TiGeSi (F222), biaxially strained by +1% in the (001) plane, cell otherwise fixed; MACE-MPA-0 (machine-learned potential); strain energy E$_{s}$ 2.983 meV atom⁻¹; mean in-plane stress (negative in compression) 3.094 GPa
quartz-type gallium orthophosphate, shear strain of +3% between the [1$\bar{1}$00] and [0001] directions; PBEsol; strain energy E$_{s}$ 1.260 meV atom⁻¹; shear stress component 1.074 GPa
AgRuO$_{3}$ (Fd$\bar{3}$m), under uniaxial strain of +1% in the [111] direction; PET-OMAD-S (machine-learned potential); strain energy E$_{s}$ 0.725 meV atom⁻¹; axial stress under uniaxial loading (tensile positive) 1.886 GPa
Cs2InSbBr6 (Fm-3m), -1% biaxial strain in the (111) plane; PBE; strain energy E$_{s}$ 0.409 meV atom⁻¹; mean in-plane stress (negative in compression) -0.167 GPa
Ga$_{2}$FeMnF$_{10}$ (C2/m), biaxial ε$_{∥}$ = +3%, (001) plane; MACE-MPA-0 (machine-learned potential); strain energy E$_{s}$ 9.400 meV atom⁻¹; mean in-plane stress (negative in compression) 3.680 GPa
ScGaO3 (P63/mmc), +2.4% biaxial strain in the (11-20) plane, other dimensions held; PBEsol; strain energy E$_{s}$ 16.21 meV atom⁻¹; mean in-plane stress (negative in compression) 9.373 GPa
Al$_{5}$Cu (P$\bar{3}$m1), under uniaxial strain of -1.5% in the [0001] direction; optB86b-vdW (remark: doubtful); strain energy E$_{s}$ 2.093 meV atom⁻¹
zinc(II) oxide (ZnO), under uniaxial strain of -2% in the [11$\bar{2}$0] direction; PBE; strain energy E$_{s}$ 1.887 meV atom⁻¹; axial stress under uniaxial loading (tensile positive) -2.350 GPa
InGa2N3 (P3m1), +2% biaxial strain in the (0001) plane, other dimensions held; PBEsol; strain energy E$_{s}$ 10.58 meV atom⁻¹; mean in-plane stress (negative in compression) 7.047 GPa
InAlPSb (R3m), +1% biaxial strain in the (0001) plane; SevenNet-l3i5 (machine-learned potential); strain energy E$_{s}$ 1.707 meV atom⁻¹; mean in-plane stress (negative in compression) 0.953 GPa
AlGa$_{2}$AsSb$_{2}$ (Imm2), biaxial ε$_{∥}$ = -2%, (001) plane; MS2; strain energy E$_{s}$ 7.514 meV atom⁻¹; mean in-plane stress (negative in compression) -2.474 GPa
Al$_{2}$NP (P$\bar{4}$m2), biaxial ε$_{∥}$ = +2.4%, (110) plane; PBEsol; strain energy E$_{s}$ 9.542 meV atom⁻¹; mean in-plane stress (negative in compression) 4.225 GPa
Ge$_{5}$Si (Imm2), biaxial ε$_{∥}$ = +0.75%, (001) plane; PET-OMAD-S (machine-learned potential); strain energy E$_{s}$ 0.885 meV atom⁻¹; mean in-plane stress (negative in compression) 0.844 GPa
Ga4AlAs5 (Imm2), +0.75% uniaxial strain along [010]; SevenNet-0 (machine-learned potential); strain energy E$_{s}$ 0.326 meV atom⁻¹; axial stress under uniaxial loading (tensile positive) 0.574 GPa
Cd$_{2}$CaAs$_{2}$ (P$\bar{3}$m1), biaxial ε$_{∥}$ = -0.5%, (0001) plane; PBE; strain energy E$_{s}$ 0.575 meV atom⁻¹; mean in-plane stress (negative in compression) -0.585 GPa
wurtzite AlN (P63mc), +3% uniaxial strain along [11-20], other dimensions held; PET-MAD-S 1.6 (machine-learned potential); strain energy E$_{s}$ 10.73 meV atom⁻¹; axial stress under uniaxial loading (tensile positive) 10.62 GPa